Calculated properties

| compound | space group | system | theory | result |
|---|---|---|---|---|
| TiAu$_5$ | Cmmm, orthorhombic | - | GGA-PBEsol | lowest zone-centre optic mode frequency (negative when imaginary) 58.71 cm-1 |
| rhombohedral graphite (C) | R-3m | - | GFN1-xTB (tight binding) | lowest zone-centre optic mode frequency (negative when imaginary) 764.0 cm-1 |
| ordered Ga$_{0.5}$Al$_{1.5}$NP | P3m1, trigonal | +4.5% (0001) biaxial strain | LDA | lowest zone-centre optic mode frequency (negative when imaginary) 85.17 cm-1 |
| ZnFeSb | P4/nmm, tetragonal | - | GGA-PBEsol | lowest zone-centre optic mode frequency (negative when imaginary) 109.1 cm-1 |
| TiGaB | P-6m2, hexagonal | biaxially strained by +1% in the (0001) plane, cell otherwise fixed | LDA | lowest zone-centre optic mode frequency (negative when imaginary) 122.0 cm-1 |
| Sc4S | R-3m | at 2 GPa | MACE-MPA-0 (machine-learned potential) | lowest zone-centre optic mode frequency (negative when imaginary) 75.35 cm-1 |
| ZrNi$_6$Al | P4/mmm, tetragonal | - | MACE-MPA-0 (machine-learned potential) | lowest zone-centre optic mode frequency (negative when imaginary) 126.7 cm-1 |
| Ti$_2$NiPt | P4mm, tetragonal | - | r²SCAN | lowest zone-centre optic mode frequency (negative when imaginary) 111.0 cm-1 |
| Li3In | Fm-3m | at 3 GPa | LDA | lowest zone-centre optic mode frequency (negative when imaginary) 240.1 cm-1 |
| MgSn3S2Se2 | R3m | - | MACE-MPA-0 (machine-learned potential) | lowest zone-centre optic mode frequency (negative when imaginary) 38.87 cm-1 |
| B$_2$Al$_4$Sb$_5$As | P3m1, trigonal | - | PET-OMAD-S (machine-learned potential) | lowest zone-centre optic mode frequency (negative when imaginary) 34.03 cm-1 |
| CaRu$_2$Sb$_2$ | I4/mmm, tetragonal | using the LaRu$_2$Sb$_2$ cell parameters | PET-OMat-S (machine-learned potential) | lowest zone-centre optic mode frequency (negative when imaginary) 95.47 cm-1 |
| Cs$_2$SrF$_4$ | I4/mmm, tetragonal | -0.5% (001) biaxial strain | HSE | lowest zone-centre optic mode frequency (negative when imaginary) 32.85 cm-1 |
| Ba$_3$HfZrTiO$_9$ | P3m1, trigonal | +2% (0001) biaxial strain | HSE | lowest zone-centre optic mode frequency (negative when imaginary) 53.95 cm-1 |
| WSTe | P-3m1 | - | optB88-vdW | lowest zone-centre optic mode frequency (negative when imaginary) 21.61 cm-1 |
| Zn2HgSe2Te | Cm | +1.5% shear strain between [100] and [010] | SOGGA | lowest zone-centre optic mode frequency (negative when imaginary) 18.02 cm-1 |
| Hg$_3$BeSe$_2$Te$_2$ | Pmm2, orthorhombic | - | PET-OMat-S (machine-learned potential) | lowest zone-centre optic mode frequency (negative when imaginary) 17.59 cm-1 |
| GeAs$_2$Te$_4$ | R-3m, rhombohedral | - | rVV10 | lowest zone-centre optic mode frequency (negative when imaginary) -68.73 cm-1 |
| SnNi$_3$Ge$_2$ | P6/mmm, hexagonal | - | HSE | lowest zone-centre optic mode frequency (negative when imaginary) 68.34 cm-1 |
| Cs$_3$Au$_2$I | Immm, orthorhombic | - | HSE | lowest zone-centre optic mode frequency (negative when imaginary) 26.78 cm-1 |
| Sc2SiGeS6 | R3 | - | HSE06+D3(BJ) | lowest zone-centre optic mode frequency (negative when imaginary) 108.2 cm-1 |
| ordered CsCaAs$_{0.5}$P$_{0.5}$ | P4mm, tetragonal | - | GGA-PBEsol | lowest zone-centre optic mode frequency (negative when imaginary) 45.06 cm-1; ε$_∞$ (isotropic average) 6.179; average lattice thermal conductivity at 300 K 1.311 W/m·K; in-plane (⊥ c) lattice thermal conductivity at 300 K 1.620 W/m·K; c-axis lattice thermal conductivity at 300 K 0.694 W/m·K; mean κ$_{lat}$ of the monoisotopic crystal at T = 300 K 1.323 W/m·K |
| Ge$_2$BiNbO$_6$ | R3, rhombohedral | - | r2SCAN+rVV10 | lowest zone-centre optic mode frequency (negative when imaginary) 32.42 cm-1 |
| Ag$_2$GaBS$_4$ | I-4, tetragonal | - | LDA | lowest zone-centre optic mode frequency (negative when imaginary) 34.25 cm-1 |